Computed values

La4BiTe7 in P-4m2, neutral La vacancy (next to 9 Te), 24-atom cell, from the pure elements by HSE (remark: doubtful: it includes the strain energy of another functional's geometry) -> E_f 6.35 eV
trigonal MoVS3Se in P3m1, neutral Mo vacancy defect (Va_Mo) (next to 6 S), 36-atom supercell, elemental reference states by MACE-MPA-0 (machine-learned potential) (remark: doubtful: it includes the strain energy of another functional's geometry) -> E_f 5.59 eV
tetragonal SrScSb in P4/nmm, neutral Sc antisite on the Sb site (ScSb), 24-atom supercell, elemental reference states by SevenNet-l3i5 (machine-learned potential) -> E_f 3.70 eV
hexagonal Zr4InSiC2 in P-6m2, neutral C interstitial (C_i), 32-atom supercell, elemental reference states by GGA-PBEsol -> E_f 0.52 eV